Calculated properties

| formula | system | method | remark | result |
|---|---|---|---|---|
| isolated Pd⁰–Os⁰ atom pair | lowest-energy state found, with respect to the isolated atoms | scalar-relativistic MP2 | not checked against measurements; lacks spin-orbit coupling, which matters here | pair potential V(r) at r = 1.1 Å 151.7 eV; pair potential V(r) at r = 1.2 Å 92.96 eV; pair potential V(r) at r = 1.3 Å 56.71 eV; pair potential V(r) at r = 1.4 Å 34.36 eV; pair potential V(r) at r = 1.5 Å 20.58 eV; pair potential V(r) at r = 1.6 Å 11.96 eV |
| neutral O atom interacting with a second neutral O atom in vacuum | lowest-energy state found, with respect to the isolated atoms | scalar-relativistic LDA | not checked against measurements; the basis may hold a barely bound electron too tightly | pair potential V(r) at r = 0.7 Å 33.92 eV |
| isolated Cd⁰–Hg⁰ atom pair | lowest-energy state found, with respect to the isolated atoms | scalar-relativistic Hartree-Fock | not checked against measurements | pair potential V(r) at r = 0.9 Å 508.1 eV; pair potential V(r) at r = 1 Å 327.4 eV; pair potential V(r) at r = 1.1 Å 213.9 eV; pair potential V(r) at r = 1.2 Å 142.5 eV; pair potential V(r) at r = 1.3 Å 95.86 eV; pair potential V(r) at r = 1.4 Å 63.95 eV |
| an isolated pair of neutral Kr and Ta atoms | lowest electronic state found, relative to the separate atoms | scalar-relativistic LDA | not checked against measurements | pair potential V(r) at r = 0.35 Å 8940.9 eV; pair potential V(r) at r = 0.4 Å 6106.6 eV; pair potential V(r) at r = 0.45 Å 4306.2 eV; pair potential V(r) at r = 0.5 Å 3087.8 eV; pair potential V(r) at r = 0.6 Å 1615.1 eV; pair potential V(r) at r = 0.7 Å 904.4 eV |
| isolated Li⁰–Ag⁰ atom pair | lowest-energy state found, with respect to the isolated atoms | scalar-relativistic Hartree-Fock | not checked against measurements | pair potential V(r) at r = 0.35 Å 834.8 eV; pair potential V(r) at r = 0.4 Å 585.6 eV; pair potential V(r) at r = 0.45 Å 421.5 eV; pair potential V(r) at r = 0.5 Å 311.2 eV; pair potential V(r) at r = 0.6 Å 181.5 eV; pair potential V(r) at r = 0.7 Å 112.3 eV |
| an isolated pair of neutral Be and Sr atoms | lowest electronic state found, relative to the separate atoms | scalar-relativistic PBE0 | not checked against measurements | pair potential V(r) at r = 2.4 Å 0.810 eV; pair potential V(r) at r = 2.6 Å 0.440 eV; pair potential V(r) at r = 2.8 Å 0.145 eV; pair potential V(r) at r = 3 Å -0.075 eV |
| isolated As⁰–Rb⁰ atom pair | lowest-energy state found, with respect to the isolated atoms | scalar-relativistic r2SCAN | not checked against measurements | pair potential V(r) at r = 0.7 Å 612.3 eV; pair potential V(r) at r = 0.8 Å 367.3 eV; pair potential V(r) at r = 0.9 Å 233.8 eV; pair potential V(r) at r = 1 Å 154.5 eV; pair potential V(r) at r = 1.1 Å 103.7 eV; pair potential V(r) at r = 1.2 Å 69.88 eV |
| isolated Te⁰–Os⁰ atom pair | lowest-energy state found, with respect to the isolated atoms | scalar-relativistic r2SCAN | not checked against measurements | pair potential V(r) at r = 0.9 Å 491.8 eV; pair potential V(r) at r = 1 Å 312.2 eV; pair potential V(r) at r = 1.1 Å 200.8 eV |
| an isolated pair of neutral Ne and La atoms | lowest electronic state found, relative to the separate atoms | scalar-relativistic PBE0 | not checked against measurements | pair potential V(r) at r = 0.5 Å 1048.9 eV; pair potential V(r) at r = 0.6 Å 614.4 eV; pair potential V(r) at r = 0.7 Å 374.5 eV; pair potential V(r) at r = 0.8 Å 226.5 eV; pair potential V(r) at r = 0.9 Å 138.7 eV; pair potential V(r) at r = 1 Å 87.58 eV |
| an isolated pair of neutral Ca and Rh atoms | lowest electronic state found, relative to the separate atoms | scalar-relativistic MP2 | not checked against measurements; less sure, as one determinant describes the pair poorly | pair potential V(r) at r = 1.8 Å -1.602 eV; pair potential V(r) at r = 2 Å -1.502 eV |
| isolated Ru⁰–Pd⁰ atom pair | lowest-energy state found, with respect to the isolated atoms | scalar-relativistic LDA | not checked against measurements | pair potential V(r) at r = 0.35 Å 8077.9 eV; pair potential V(r) at r = 0.4 Å 5535.8 eV; pair potential V(r) at r = 0.45 Å 3930.6 eV; pair potential V(r) at r = 0.5 Å 2890.1 eV; pair potential V(r) at r = 0.6 Å 1647.2 eV; pair potential V(r) at r = 0.7 Å 955.3 eV |
| isolated Se⁰–Sr⁰ atom pair | lowest-energy state found, with respect to the isolated atoms | scalar-relativistic ωB97M-V | not checked against measurements | pair potential V(r) at r = 0.3 Å 8259.9 eV; pair potential V(r) at r = 0.35 Å 5588.1 eV; pair potential V(r) at r = 0.4 Å 3872.5 eV; pair potential V(r) at r = 0.45 Å 2772.9 eV; pair potential V(r) at r = 0.5 Å 2058.9 eV; pair potential V(r) at r = 0.6 Å 1127.8 eV |